First-principles data

Compound	System	Theory	Remark	Reaction barrier measured from the adsorbed initial state [eV]	ΔE_TS vs. isolated reactants [eV]	Reverse barrier from the adsorbed products [eV]
α-quartz SiO2(10-10) with 7.6 vicinal silanols per nm²	etch step (*O)2SiF2 + HF(g) + H2O(g) → (*O)SiF3 + *OH + H2O(g) (HF breaking the Si-O back bond, with H2O as the proton's relay; once the site has reacted with 1 HF), 1.31 nm² cell	HSE06-D3(BJ)//r²SCAN+rVV10	r2SCAN+rVV10 missed its lab check on barriers; a lower path may exist	1.30	0.06	0.27